DFT results

Crystal, Space group, Case, Method, Result
Ta₂Sn₂S₇Se, No. 156, +3% shear deformation between [112̄0] and [11̄00], r2SCAN+rVV10, DOS within ~0.4 eV of E_F 0.301 states/eV per atom; strain-induced change in total energy 3.307 meV atom⁻¹; shearing stress (τ) 1.669 GPa
cobalt digermanide, No. 64, -, GGA-PBEsol, DOS within ~0.4 eV of E_F 0.442 states/eV per atom
Pd₃Ni₃GeSi₅, No. 99, -, SCAN, DOS within ~0.4 eV of E_F 0.283 states/eV per atom
Hf₅S₆Te₄, No. 156, -, vdW-DF-cx, DOS within ~0.4 eV of E_F 0.258 states/eV per atom
WHfS2Te2, P-3m1, -, rev-vdW-DF2, DOS within ~0.4 eV of E_F 0.464 states/eV per atom
TiIrSi, No. 62, -, r²SCAN, DOS within ~0.4 eV of E_F 0.609 states/eV per atom
Sc3RhCo2, I4/mmm, at 3 GPa, GGA-PBEsol, DOS within ~0.4 eV of E_F 0.473 states/eV per atom; near-E_F spin polarization 4.26 %; largest atomic spin magnetic moment 0.277 Bohr magnetons
Nb₂Sn₂S₇Se, No. 156, -, r2SCAN+D3(BJ), DOS within ~0.4 eV of E_F 0.448 states/eV per atom
CrAu₆In, No. 123, non-spin-polarized, rSCAN, DOS within ~0.4 eV of E_F 0.870 states/eV per atom
NbTa₅Mo₆, No. 71, -, HSE12s, DOS within ~0.4 eV of E_F 0.676 states/eV per atom
NbW₃S₇Se, No. 156, +1.5% biaxial strain parallel to (0001), GFN1-xTB (tight binding), DOS within ~0.4 eV of E_F 0.307 states/eV per atom
Co₁₀CuNi, No. 8, -, GGA-PBEsol, DOS within ~0.4 eV of E_F 0.990 states/eV per atom; near-E_F spin polarization -51.02 %; largest atomic spin magnetic moment 1.590 Bohr magnetons
TaW3S7Te, P3m1, -, HSE06+D3(BJ), DOS within ~0.4 eV of E_F 0.170 states/eV per atom
Zr3NbSb2As2, P-6m2, -, r²SCAN, DOS within ~0.4 eV of E_F 0.419 states/eV per atom
LiScPdGe, No. 215, -1% biaxial strain parallel to (111), GGA-PBEsol, DOS within ~0.4 eV of E_F 0.458 states/eV per atom; strain-induced change in total energy 1.699 meV atom⁻¹; half-trace of the in-plane stress tensor (compression negative) -1.678 GPa
Sr₃NbFe₂S₉, No. 164, -, GGA-PBEsol, DOS within ~0.4 eV of E_F 0.558 states/eV per atom; near-E_F spin polarization -32.26 %; largest atomic spin magnetic moment 2.519 Bohr magnetons